Calculated properties

Ba2BiGeS5 (Cmc21, no. 36); r2SCAN+rVV10; elastic constant (C44): 17.9 GPa; elastic constant (C55): 31.2 GPa; elastic constant (C66): 23.8 GPa
SrIrSi2 (Cmcm); r2SCAN; reflectance (450 nm): 41 %; reflectance (550 nm): 43 %; reflectance (633 nm): 46 %; reflectance (650 nm): 48 %
LiCuMn2O6 (Cm, no. 8); r2SCAN+U; formation energy: -1.6 eV/atom
BaSm2NiO5 (Immm, no. 71); r2SCAN+U shifted to the HSE06 gap (remark: 4f levels left out); onset of direct absorption at 1 per μm: 4.49 eV; calculated onset above band gap: 0.92 eV; onset of direct absorption at 10 per μm: 5.04 eV; direct absorption at 589 nm: 0.00 per μm; efficiency of an ideal solar cell 0.5 μm thick by direct absorption: 0.0 %
BaAgIn6 (P4/mmm, no. 123); r2SCAN (remark: metallic, and in good metals electrons carry most of the heat); electronic thermal conductivity by Wiedemann Franz at 300 K (PBEsol): 32 W/(m K); bulk over shear modulus: 2.31; longitudinal sound speed: 3.20 km/s; transverse sound speed: 1.68 km/s; mean sound speed: 1.88 km/s; Debye temperature: 185 K; minimum lattice thermal conductivity: 0.40 W/(m K)
MgRh6SiAs3 (P-6m2, no. 187); r2SCAN; field gradient Vzz (Mg): 0.02 ×10²¹ V/m²; field gradient Vzz (Si): -0.57 ×10²¹ V/m²; field gradient's asymmetry (Si): 0.00; field gradient Vzz (As): -7.41 ×10²¹ V/m²; field gradient's asymmetry (As): 0.84; quadrupole coupling size (As): 55.7 MHz
Sc2Mg6Zr (P6/mmm); r2SCAN; interband ε2 (0.5 eV): 60; interband ε2 (0.75 eV): 46; interband ε2 (1 eV): 31; interband ε2 (1.25 eV): 26; interband ε2 (1.5 eV): 22; interband ε2 (2 eV): 14
K2CeNp2S6 (C2/m, no. 12); r2SCAN+rVV10; other spins edge below the valence band top: 1.72 eV; other spins edge above the conduction band bottom: 0.77 eV